First-principles data

Compound, Space group, Method, Result
WAu4, R-3m, r2SCAN-L, volume per atom 17.5 Å^3/atom
MgCdZnSe2S, C2, r2SCAN+D4, harmonic mean of the directional hole effective masses 0.426 m0